First-principles data

HSE06@PBE gives LuAlO<sub>3</sub> [No. 194] (-0.5% (10-10) biaxial strain) a calculated minimum direct band gap of 5.865 eV.
DFT (PBEsol) predicts that Ru2CoNi [P-6m2] has an E<sub>form</sub> of 0.14 eV atom⁻¹.
DFT (PBEsol) gives NaYAsBr [P4/mmm] (-3% biaxial strain in the (001) plane) an out-of-plane strain normal to (001) of 1.035 %.
PET-OMAD-S (machine-learned potential) predicts that CdZnTiSe4 [I-4] (remark: without LO-TO splitting) has a highest phonon wavenumber at q = 0 (without LO–TO splitting) of 328 cm-1.
DFT (PBE) gives Cu2CoSnTe4 [C2] a density of 5.964 g/cm^3, a mean distance to the closest neighbouring atom of 2.594 angstrom, an a-axis length of 8.623 angstrom, a b of 12.18 angstrom, a unit-cell edge length c of 6.096 angstrom and an angle β between the conventional lattice vectors a and c of 134.8 deg.
r2SCAN meta-GGA predicts that SnGe3Si8 [P3m1] (remark: doubtful: it includes the strain energy of another functional's geometry) has an E<sub>form</sub> of 0.09 eV atom⁻¹.
MACE-MPA-0 (machine-learned potential) gives ZrSiO<sub>4</sub> [No. 166] an E<sub>form</sub> of -2.58 eV atom⁻¹. In experiments on ZrSiO4 (zircon, I41/amd), the formation enthalpy is -2033.4 kJ/mol (298 K).
PET-MAD-S 1.6+D3(BJ) (machine-learned potential) gives Y<sub>2</sub>ScInN<sub>4</sub> [No. 160] (-2.4% (11-20) biaxial strain) an E<sub>strain</sub> of 17.95 meV per atom and an average of the two in-plane principal stresses (tension taken as positive) of -9.506 GPa.
MACE-MPA-0 (machine-learned potential) gives In<sub>2</sub>GaPAs<sub>2</sub> [No. 44] (under biaxial strain of +1.5% in the (100) plane, other dimensions fixed) (remark: without LO-TO splitting) a highest phonon wavenumber at q = 0 (without LO–TO splitting) of 297 cm-1.
DFT (PBE) predicts that Ta2Ga3 [P4/m] has a DOS near E<sub>F</sub> (about ±0.2 eV) of 0.475 states/eV per atom.
DFT (PBEsol) gives Pb<sub>2</sub>TiSnO<sub>6</sub> [No. 99] (+1% (001) biaxial strain) a calculated minimum direct band gap of 1.916 eV.
r2SCAN meta-GGA predicts that rock salt BaSe has an E<sub>form</sub> of -2.39 eV atom⁻¹. As measured, it has a formation enthalpy of -89 kcal/mol, or -1.93 eV/atom (298.15 K).
DFT (PBE) gives In<sub>2</sub>GaAlO<sub>6</sub> [No. 187] an average electron effective mass of 0.22 m0.
PBE+D3(BJ) predicts that Ga<sub>4</sub>TeSe<sub>3</sub> [No. 156] (-1.5% axial strain in the [1-100] direction) has a V/N of 25.7 Å3/atom.
r2SCAN+D3(BJ) predicts that Mo<sub>2</sub>SSe<sub>3</sub> [No. 156] (+2% (0001) biaxial strain) has a direction-averaged hole mass m<sub>h</sub> (harmonic mean) of 0.766 m0, an E<sub>strain</sub> of 10.88 meV per atom and an average of the two in-plane principal stresses (tension taken as positive) of 4.468 GPa.
DFT (PBEsol) predicts that PbSnNb<sub>2</sub>O<sub>6</sub> [No. 123] (+0.8% (100) biaxial strain) has a DOS near E<sub>F</sub> (about ±0.2 eV) of 0.416 states/eV per atom and an average of the two in-plane principal stresses (tension taken as positive) of 3.027 GPa.
DFT (PBE) predicts that InAl<sub>3</sub>O<sub>6</sub> [No. 146] (+1.5% (10-10) biaxial strain) has a V/N of 9.9 Å3/atom.
revPBE predicts that RbLuPI [No. 160] (at 4 GPa) (remark: doubtful) has a direction-averaged hole mass m<sub>h</sub> (harmonic mean) of 0.893 m0.
MACE-MPA-0+D3(BJ) (machine-learned potential) predicts that MgZnO<sub>2</sub> [No. 156] has an E<sub>form</sub> of -2.21 eV atom⁻¹.
SevenNet-l3i5 (machine-learned potential) predicts that TaNb<sub>3</sub>Co<sub>8</sub> [No. 160] (+0.8% axial strain in the [0001] direction) has an E<sub>strain</sub> of 0.540 meV per atom and an applied uniaxial stress (σ > 0 for tension) of 1.710 GPa.
HSE06 hybrid DFT gives Sr<sub>2</sub>PH [No. 156] a calculated minimum direct band gap of 2.302 eV.
DFT-LDA gives GaAlBN<sub>3</sub> [No. 8] an average electron effective mass of 0.37 m0.
MS2 gives fluorite-type PtAl<sub>2</sub> [No. 225] a DOS near E<sub>F</sub> (about ±0.2 eV) of 0.388 states/eV per atom and an average Fermi velocity of 10.12 10⁵ m/s.
DFT (PBE) predicts that YSc<sub>2</sub>Cr<sub>9</sub> [No. 166] has an a-axis length of 5.149 angstrom and a unit-cell edge length c of 23.25 angstrom.